Li<sub>4</sub>O<sub>6</sub>SnTi (C2/m, #12); DFT-PBEsol (remark: doubtful: the cell and its end members may not have kept one structure); alloy formation enthalpy from the Cmmm parent compounds Li<sub>2</sub>SnO<sub>3</sub> and Li<sub>2</sub>TiO<sub>3</sub> 25.40 meV per atom